ordered Hg0.25Zn0.25Cd0.5Te (Pmm2, #25) was studied in DFT-PBEsol, where its hole effective mass (harmonic mean over directions) equals 0.084 m_e, its modulus of rigidity (Hill average) equals 15.97 GPa, its polycrystalline Young's modulus (Hill) equals 42.66 GPa, its maximum zone-centre vibrational frequency of the computational cell equals 173.3 cm^-1, its mixing energy relative to HgZn3Te4 and HgCd3Te4 in the Pmm2 structure equals 4.592 meV atom⁻¹ and its isotropic Poisson ratio (VRH) equals 0.336.

Within SOGGA, Ga6Ir2CeLa (Amm2, #38) (under biaxial strain of -1% in the (001) plane) is found to have a DOS near EF (about ±0.2 eV) of 0.891 states/eV per atom, an energy relative to the unstrained structure of 1.266 meV atom⁻¹ and an average in-plane stress (tensile positive) of -1.051 GPa.

GaMg2AgTe4 (I-42m, #121) was studied in DFT-PBEsol, where its heat of formation equals -0.5 eV/atom.

In5Al3P8 (R3m) was studied in DFT (r2SCAN), where its lowest optical phonon frequency at Γ (imaginary shown as negative) equals 32.39 cm^-1, its lattice thermal conductivity at 300 K, averaged over x, y and z equals 27.98 W/(m·K), its lattice thermal conductivity κ⊥ (normal to c) at 300 K equals 33.45 W/(m·K), its c-axis lattice thermal conductivity at 300 K equals 17.06 W/(m·K) and its directionally averaged lattice thermal conductivity at 300 K without isotope scattering equals 28.09 W/(m·K).

Ru3Ga (Fm-3m) was studied in hybrid DFT (HSE06), where its net magnetization equals 0.7 μB/atom.

Bi2ScO4F (C2/m) (on the lattice of Bi2TlO4F) was studied in PBE0, where its calculated energy band gap equals 4.2 eV.

ScYCTe (P-6m2, #187) was studied in DFT (r2SCAN), where its DOS near EF (about ±0.2 eV) equals 0.155 states/eV per atom.

Within DFT-PBEsol, SnMg2SrSi (I4mm, #107) (remark: without LO-TO splitting) is found to have a highest optical phonon frequency at Γ of 310 cm^-1.